Simulation summary

At the PBEsol+SOC level, Mn2PtSn [F-43m] (remark: not the ground state) shows a magnetic moment of 1.85 Bohr magnetons per atom.